## hydroxylated hexagonal La2O3(0001) (10.0 OH/nm²), C atom (in C6H18N3Ti; bonded to 3 H and N; one of 6 alike) of the adsorbed product of the step O-H* + Ti(NMe2)4 → O-Ti(NMe2)3* + HNMe2, 0.83 nm⁻² coverage
r2SCAN ΔSCF on r2SCAN+rVV10 geometries results
remark: not checked against measurements; one of several forms of this termination; the surface is metastable, as it has a lower form; the product may have lower forms
initial-state part of the C 1s shift (relative to C bonded to 3 H and N in gaseous Ti(NMe2)4, a mean over 8 such atoms): -0.62 eV

## clean Cu2O(111), C atom (bonded to O and Mo; one of 4 alike) of intact adsorbed Mo(CO)6, 0.81 nm⁻² coverage
r2SCAN ΔSCF on r2SCAN+rVV10 geometries results
remark: not checked against measurements; another termination may be more stable; the surface is metastable, as it has a lower form; partly dissociated, with a bond stretched by over 18%; includes a rearrangement of the slab; a bond of the surface opens
initial-state part of the C 1s shift (relative to C bonded to O and Mo in gaseous hexacarbonylmolybdenum): 0.27 eV

## bare, unpassivated (101) surface of the anatase polymorph of TiO2, C atom (bonded to 2 F and C; one of 2 alike) of intact adsorbed hexafluorobutadiene, 0.86 nm⁻² coverage
r2SCAN ΔSCF on r2SCAN+rVV10 geometries results
remark: not checked against measurements; at best metastable, as a reacted form is lower
initial-state C 1s binding energy shift with respect to C bound to 2 F and another C in gaseous C4F6: 0.84 eV